[ωB97X-D3(BJ)] gaseous MgCp(SiH3)⁻, doublet, anion of: (cyclopentadienyl)(silyl)magnesium: Hirshfeld charge on the Mg atom = 0.06 e, Hirshfeld charge on the cyclopentadienyl ligand = -0.54 e, Hirshfeld charge on the silyl ligand = -0.52 e, Hirshfeld spin population on the Mg atom = 0.67, Hirshfeld spin population on the cyclopentadienyl ligand = 0.14, Hirshfeld spin population on the silyl ligand = 0.18